DFT results

Calculations on a freestanding sheet of WS₂ with HSE06 yield an ionisation energy of 6.05 eV.
Calculations on a freestanding sheet of LiAlI₄ (in the unit cell of LiFeI₄) with LDA yield an ionisation energy of 5.93 eV.
With PBEsol, we obtain for a freestanding sheet of MoSSe (+1% in-plane biaxial strain) (remark: doubtful) an ionisation energy of 5.51 eV.
Calculations on a freestanding sheet of WSe₂ with revPBE yield an ionisation energy of 5.01 eV.
With r2SCAN, we obtain for a sheet of SbAlSe2Te (on the lattice of SbScSe2Te) (remark: doubtful) an ionisation energy of 5.46 eV.
Calculations on a sheet of InI with revPBE yield an ionisation energy of 4.97 eV.
Calculations on a freestanding sheet of CaZnCl₄ with r²SCAN+D3(BJ) yield an ionisation energy of 8.33 eV.
With PBE, we obtain for a freestanding sheet of SnGeO₄ (uniaxial Δa/a0 = +1.6%, with a the shortest lattice vector) an ionisation energy of 8.28 eV.
Calculations on a freestanding sheet of W₂S₃Se (+2% in-plane biaxial strain) with PBE (remark: doubtful) yield an ionisation energy of 5.64 eV.
With r²SCAN+SOC, we obtain for a freestanding sheet of PtMoSe₃Te (remark: doubtful) an ionisation energy of 5.56 eV.
With HSE06, we obtain for a freestanding sheet of SbVC₂ (-1.2% in-plane biaxial strain) (remark: doubtful) an ionisation energy of 6.38 eV.
With LDA, we obtain for a freestanding sheet of Sn₂SSe (remark: doubtful) an ionisation energy of 4.49 eV.
Calculations on a freestanding sheet of Si₃C₅ (+1.6% in-plane biaxial strain) with LDA (remark: doubtful) yield an ionisation energy of 5.23 eV.
Calculations on a freestanding sheet of Mo₂SSe₃ (uniaxial Δa/a0 = +0.8%, with a the shortest lattice vector) with HSE06@PBE (remark: doubtful) yield an ionisation energy of 5.40 eV.
Calculations on a sheet of Sn3S4Se2 with PBEsol yield an ionisation energy of 6.16 eV.
Calculations on a sheet of VSeTe (+3% uniaxial strain along a shortest lattice vector, other dimensions held) with PBE yield an ionisation energy of 5.33 eV.
Calculations on a freestanding sheet of WSeTe with PBEsol (remark: doubtful) yield an ionisation energy of 5.33 eV.
Calculations on a freestanding sheet of HfTiS₄ with HSE06 yield an ionisation energy of 6.63 eV.
With HSE06@PBE, we obtain for a freestanding sheet of ZrSSe (+1% in-plane biaxial strain) (remark: doubtful) an ionisation energy of 6.34 eV.
With HSE06, we obtain for a sheet of GaSe an ionisation energy of 6.35 eV.
With PBE, we obtain for a sheet of PtPdS4 (-3% biaxial strain in its plane) an ionisation energy of 6.17 eV.
Calculations on a freestanding sheet of Al₂SeS with PBE yield an ionisation energy of 6.02 eV.
Calculations on a freestanding sheet of BiTeCl (uniaxial Δa/a0 = +0.8%, with a the shortest lattice vector) with PBE (remark: doubtful) yield an ionisation energy of 5.83 eV.
Calculations on a freestanding sheet of W₂SSe₃ with PBE0@PBE (remark: doubtful) yield an ionisation energy of 5.96 eV.